formula	symmetry	case	theory	surface energy [J/m^2]
B33 NiZr (001)	Cmcm, no. 63	NiZr-terminated, with NiZr beneath	r2SCAN	2.07
Gd2MoO6	C2/c	(100) surface, ending in O over O and Gd	r2SCAN	1.02
Ba3SrRu2O9	C2/c	(010) surface, ending in half a plane of Ba2Sr2 over O	r2SCAN	0.92
Heusler SnPd2Ho (111)	-	terminated by half a plane of Sn, with Pd beneath	r2SCAN	1.29
ZnPrSbO (102)	P4/nmm, no. 129	ZnO-terminated, with Sb beneath	r2SCAN	0.59
ZnBeO2	I-42d	(102) surface, ending in O over Zn2Be2O2	r2SCAN	1.31
In3Ni2Y3 (10-10)	P-62m, no. 189	terminated by half a plane of YIn, with In beneath	r2SCAN	1.17
ZrGe2 (021)	Cmcm, no. 63	Ge-terminated, with Ge and Zr beneath	r2SCAN	1.11
RuUSb2 (101)	P4/nmm, no. 129	Sb-terminated, with RuSb beneath	r2SCAN	1.00
Ag2Te4O11	P-1	(001) surface, ending in Ag over half a plane of Te and O	r2SCAN	0.66
TaTi5C5 (010)	C2/m, no. 12	TaTi5C5-terminated, with TaTi5C5 beneath	r2SCAN	1.78
Ca3Tl	Fm-3m	(100) surface, ending in half a plane of Ca over CaTl	r2SCAN	0.36